crystal & space group & case & functional & remark & result \\
\hline
second transition state in the aqueous cleavage of the Ga-O bond of Ga(OH)2(H2O)-OZn(OH)(H2O)2 (a cluster model of an oxide of In, Ga, Zn or Sn, such as IGZO or ITO) by HF with H3O⁺ & - & 3 further explicit waters, etchant at 1 mol/L, its parts already together, a path on which the metal first binds the new group; at this point: Ga-O breaks and H transfer & ωB97M-V/SMD//B3LYP-D4 & - & bond order (Wiberg) of the Ga–O linkage to the departing fragment 0.17; partial charge on the central Ga from IAO population analysis 1.42 e; IAO atomic charge on the departing O atom -0.99 e \\
non-ferroelectric orthorhombic HfO2 with Pbcn symmetry & - & pinned to the (011) surface mesh of the polar phase at +1% biaxial strain, own lowest-energy film orientation & r2SCAN+rVV10 & - & effective coordination number around Hf 5.8; average length of bonds to Hf 2.072 Å; effective coordination number around O 2.9; average length of bonds to O 2.072 Å \\
chromium–yttrium neutral-atom pair in isolation & - & lowest-energy spin-unrestricted solution found & scalar-relativistic r2SCAN & - & ⟨S²⟩ at 1.2 Å 0.75; ⟨S²⟩ at 1.3 Å 0.75; ⟨S²⟩ at 1.4 Å 0.76; ⟨S²⟩ at 1.5 Å 0.76; ⟨S²⟩ at 1.6 Å 3.79; ⟨S²⟩ at 1.8 Å 3.92 \\
lithium–rhodium neutral-atom pair in isolation & - & lowest state found, E(AB) − E(A) − E(B) & scalar-relativistic PBE0 & not checked against measurements & E_int at R = 0.35 Å 807.6 eV; E_int at R = 0.4 Å 565.9 eV; E_int at R = 0.45 Å 404.6 eV; E_int at R = 0.5 Å 295.2 eV; E_int at R = 0.6 Å 166.2 eV; E_int at R = 0.7 Å 98.33 eV \\
clean Cu(100) surface & - & reaction HfCl4 → HfCl3* + Cl* at a full inhibitor layer of (dimethylamino)trimethylsilane (bound by SiMe3(NMe2) → SiC5H14N* + ½ H2; 2.0 per nm²), less one molecule per cell,, A = 1.01 nm², P = 10 Pa & transition-state theory on r2SCAN+rVV10 & not checked against measurements; with estimated vibrations & activation energy for reaction out of the adsorbed state from the Arrhenius equation at 250 °C 0.40 eV; log10 of the forward prefactor in s⁻¹ at 250 °C, with the adsorbed state as the initial state 13.1; log10(k/s⁻¹) from the adsorbed state at 250 °C 9.3; lg(k_rev/s⁻¹), T = 250 °C 12.0; log10 of the forward turnover frequency in s⁻¹ at 250 °C, neglecting the reverse reaction 4.1 \\
clean Ru(0001) surface & - & C atom (in C3H7Cl2Si; bonded to 2 H and 2 C) of reacted Si(nPr)Cl3 (split into C3H7Cl2Si (on Ru) and Cl (on Ru)), adsorbed at a surface density of 0.99 × 10¹⁴ per cm² & r2SCAN+rVV10 & other products may be lower & d(C–H) 1.10 Å; minimum C–C bond length 1.52 Å; longest C–C bond length 1.53 Å; height relative to the topmost heavy atom of the surface before adsorption 3.7 Å \\
Si & - & Ge(Si)-Zn(Si) complex, charge -2, atom: Zn with 3 Si at 2.33 to 2.34 Å and 1 Ge at 2.39 Å, part of the defect & PBEsol ΔSCF on r2SCAN geometries & such values missed their lab check, which had only other elements; one k-point can split like atoms by about 0.3 eV & Zn 2p core-level shift with respect to Zn_Si in the -2 charge state 0.00 eV \\
Ir(111), with a quarter layer of O in fcc hollows (2×2) & - & O atom (in C5MoO5; bonded to C; O-C 1.13 Å) of reacted Mo(CO)6 (split into C5MoO5 (on Ir and O) and CO (on Ir)), coverage 0.98 per nm² & r2SCAN on r2SCAN+rVV10 geometries & other products may be lower & ground-state q_Bader(O) -1.07 e \\
SiH2(NMe2)2 adsorbed on fluorinated α-Al2O3(0001), with 15.3 bridging F per nm² & - & molecular adsorption, coverage 0.73 nm⁻² & r2SCAN+rVV10 & not checked against measurements & adsorption energy, negative when adsorption is favourable -0.40 eV \\
ZrN & Fm-3m & Ni migration by the vacancy mechanism, on N's site, paired with a vacancy of N, rich limits set by the pure elements or spontaneous vacancies, ignoring other compounds & PBEsol on r2SCAN geometries & the same calculation in r2SCAN missed its lab check; diffusion in real samples may be far faster & Zr-rich activation energy for diffusion via equilibrium vacancies 2.99 eV; N-rich activation energy for diffusion via equilibrium vacancies 5.96 eV \\
reaction 2 RuCl4(g) + 7/3 Si3H8(g) → Ru2Si3(s) + 4 SiCl2(g) + 28/3 H2(g) & - & - & RPBE//rev-vdW-DF2 & this method missed its lab check, putting depositions too far uphill & ΔE_rxn (electronic) -7.24 eV; Gibbs free energy of reaction at 200 °C and 1 bar partial pressure of each gas -12.46 eV; Gibbs free energy of reaction at 300 °C and 1 bar partial pressure of each gas -13.43 eV; Gibbs free energy of reaction at 400 °C and 1 bar partial pressure of each gas -14.41 eV \\
Cu2O(100) with 5.6 bridging OH per nm² (a model of copper's native oxide) & - & reaction C6H6N* + H2O → aniline + OH* at a full inhibitor layer of aniline (bound by aniline + OH* → C6H6N* + H2O; 4.2 per nm²), 1.43 nm² cell & rev-vdW-DF2//r2SCAN+rVV10 & r2SCAN+rVV10 missed its lab check on layers' densities and losses; a higher saddle may lie on the way; an unconfirmed saddle; the top comes before the co-reactant splits & activation barrier relative to the adsorbed state 1.27 eV; apparent activation energy relative to the separated reactants 0.88 eV \\
alpha-quartz GeO2 & P3121, no. 152 & Mo(Ge) defect & HSE06 & - & E_ZPL (electron capture, initial charge +2) 3.15 eV; Franck-Condon shift d_FC for capture of an electron by a center of charge +2 1.18 eV; average phonon energy for electron capture in charge state +2 101 meV; lower limit of the Huang-Rhys parameter for electron capture at q = +2 11.7; classical ΔE_b for nonradiative electron capture at charge +2 0.83 eV; PL peak position for radiative electron capture by the +2 charge state 1.97 eV \\
gallium–selenium neutral-atom pair in isolation & - & μ < 0 if Se is δ−, lowest-energy electronic solution found & scalar-relativistic r2SCAN & - & dipole moment μ at an interatomic distance of 1.2 Å 0.20 D; dipole moment μ at an interatomic distance of 1.3 Å -0.11 D; dipole moment μ at an interatomic distance of 1.4 Å -0.43 D; dipole moment μ at an interatomic distance of 1.5 Å -0.75 D; dipole moment μ at an interatomic distance of 1.6 Å -1.07 D; dipole moment μ at an interatomic distance of 1.8 Å -1.71 D \\
gaseous Mo(NH2) & - & name: amidomolybdenum & binary-encounter-Bethe (BEB) theory on Hartree-Fock orbitals with an ωB97M-V threshold & not checked against measurements; Hartree-Fock's electronic state may differ from DFT's; a structure keeps a stray imaginary mode & k_ion (Maxwellian electrons, k_BT = 2 eV) 1.1e-15 m³/s; k_ion (Maxwellian electrons, k_BT = 3 eV) 5.3e-15 m³/s; k_ion (Maxwellian electrons, k_BT = 5 eV) 2.3e-14 m³/s; k_ion (Maxwellian electrons, k_BT = 10 eV) 8.4e-14 m³/s \\
aqueous half-reaction [CoF(H2O)5]²⁺ + e⁻ ⇌ [CoF(H2O)5]⁺ & - & - & ωB97M-V/SMD//B3LYP-D4 with no outer waters and a literature proton hydration energy & this method missed its lab check; the method's mean absolute error on like measurements is 0.49 V & E°_red (vs. SHE) 2.37 V \\